Simulation summary

Task: estimate the HSE06 ΔSCF on r²SCAN+rVV10 geometries result for an N atom (bonded to 2 H and N; donating 2 H bonds to O) of intact adsorbed N2H4 on bare anatase TiO2(101) (coverage 0.86 per nm²) (remark: not checked against measurements).
Answer: core-level N 1s binding-energy shift (relative to N bonded to 2 H and N in gaseous N2H4) -0.81 eV

Task: estimate the PBEsol ΔSCF on r²SCAN+rVV10 geometries result for an N atom (in C6H17N3Zr; bonded to 2 C and Zr; one of 2 alike) of the adsorbed product of the step O-Zr(NMe2)3* + O → O-Zr(NMe2)2(NMeCH2)* + OH (earlier: Zr(NMe2)4 binds at O-H and loses NMe2 as HNMe2) on α-cristobalite SiO2(101) with 4.9 single silanols per nm² (coverage 0.61 per nm²) (remark: not checked against measurements; the product may have lower forms).
Answer: core-level N 1s binding-energy shift (relative to N bonded to 2 C and Zr in gaseous Zr(NMe2)4) -0.14 eV

Q: What does PBEsol ΔSCF on r²SCAN geometries give for a Sc–Zr defect pair (Sc(Al)–Zr(Al)) in AlN (charge +1, atom: N with 2 Al at 1.88 to 1.89 Å, 1 Zr at 2.03 Å and 1 Sc at 2.10 Å, 2.0 Å from the defect) (remark: such values missed their lab check)?
A: The core-level N 1s binding-energy shift (relative to the perfect crystal) is 0.40 eV.

Task: estimate the HSE06 ΔSCF on r²SCAN+rVV10 geometries result for an N atom (in C6H17HfN2O; bonded to 2 C and Hf, and to Zr of the surface) of the adsorbed product of the step O-Hf(NEtMe)3* + H2O → O-Hf(NEtMe)2(OH)* + HNEtMe (earlier: Hf(NEtMe)4 binds at O-H and loses NEtMe as HNEtMe) on hydroxyl-covered monoclinic ZrO2(-111) with a bridging OH density of 4.5 × 10¹⁴ cm⁻² (coverage = 0.75/nm2) (remark: not checked against measurements; the product may have lower forms).
Answer: core-level N 1s binding-energy shift (relative to N bonded to 2 C and Hf in gaseous Hf(NEtMe)4) -0.22 eV

Q: What does HSE06 ΔSCF on r²SCAN geometries give for a F–N defect pair (F(O)–N(O)) in hexagonal La2O3 (charge 0, on the O site with 6 La at 2.73 Å and the O site with 4 La at 2.37 to 2.45 Å, atom: N with 4 La at 2.33 to 2.41 Å and 3 O at 2.97 to 2.99 Å, part of the defect) (remark: such values missed their lab check)?
A: The core-level N 1s binding-energy shift (relative to N on O's site at charge -1) is 0.15 eV.

Task: estimate the PBEsol ΔSCF on r²SCAN+rVV10 geometries result for an N atom (bonded to H and 2 C, and to Cu of the surface) of intact adsorbed HNEt2 on clean Cu(111) (coverage = 1.14/nm2) (remark: not checked against measurements).
Answer: core-level N 1s binding-energy shift (relative to N bonded to H and 2 C in gaseous HNEt2, after adding the adsorbate-free surface's work function) -0.04 eV

Task: estimate the r²SCAN ΔSCF on HSE06 geometries result for an N atom (bonded to 1 Al at 1.80 Å and 3 Ga at 1.90 to 1.96 Å; 1.9 Å from the defect's centre; 1.6 Å into the Al0.25Ga0.75N from the interface at the metal face (0001) of Al0.25Ga0.75N) at a Ga dangling bond (backed by three N) (charge +1; 0.7 Å into the Al0.25Ga0.75N from the interface at the metal face (0001) of Al0.25Ga0.75N) in a stack of SiO2 on polar Al0.25Ga0.75N surfaces (remark: atoms' shifts narrowly missed their lab check; one small model of the interface).
Answer: core-level N 1s binding-energy shift (relative to the same atom without the defect) 0.51 eV

Q: What does PBEsol ΔSCF on HSE06 geometries give for an N atom (bonded to 2 Si at 1.64 to 1.66 Å with an angle of 152°; 0.0 Å from the defect's centre; 3.5 Å into the amorphous Si3N4 from the interface at the N face (000-1) of Al0.25Ga0.75N) at an N dangling bond (backed by two Si) (charge -1; 3.5 Å into the amorphous Si3N4 from the interface at the N face (000-1) of Al0.25Ga0.75N) in a stack of Si3N4 on polar Al0.25Ga0.75N surfaces (remark: atoms' shifts narrowly missed their lab check; one small model of the interface)?
A: The core-level N 1s binding-energy shift (relative to the same atom without the defect) is -2.38 eV, the initial-state part of the N 1s shift (relative to the same atom without the defect) is -2.00 eV and the final-state (screening) part of the N 1s shift (relative to the same atom without the defect) is -0.38 eV.

Task: estimate the HSE06 ΔSCF on r²SCAN+rVV10 geometries result for an N atom (bonded to 2 C and Hf, and to Hf of the surface; one of 2 alike) of intact adsorbed Hf(NMe2)4 on amorphous HfO2 bearing 6.7 fluorine atoms per square nanometer (coverage = 0.84/nm2) (remark: not checked against measurements; one small patch, and a learned potential made the glass; the surface is metastable, as it has a lower form).
Answer: core-level N 1s binding-energy shift (relative to N bonded to 2 C and Hf in gaseous Hf(NMe2)4) 1.21 eV

Q: What does PBEsol ΔSCF on r²SCAN+rVV10 geometries give for an N atom (in NH2; bonded to 2 H, and to Ge of the surface) of the adsorbed product of the step NH3 → NH2* + H* (NH3 dissociates at a bond to H) on bare Ge(100) slab with p(2×2) dimer buckling (coverage = 0.78/nm2) (remark: not checked against measurements; the product may have lower forms)?
A: The core-level N 1s binding-energy shift (relative to N bonded to 3 H in gaseous NH3) is -2.95 eV.

Q: What does r²SCAN ΔSCF on HSE06 geometries give for an N atom (bonded to 2 Si at 1.63 to 1.65 Å with an angle of 118°; 2.8 Å from the defect's centre; 3.5 Å into the amorphous Si3N4 from the interface at the Ga face (0001) of GaN) at an N vacancy (charge 0; spin moment 1 μB; 5.1 Å into the amorphous Si3N4 from the interface at the Ga face (0001) of GaN) in a stack of Si3N4 on polar GaN surfaces (remark: atoms' shifts narrowly missed their lab check; one small model of the interface; the mean of any spin-split line; includes a wider rearrangement of the stack; atoms move off their sites; a lower structure may be missing; includes this model's interface dipole)?
A: The core-level N 1s binding-energy shift (relative to the mean line inside the GaN without the defect) is -1.84 eV.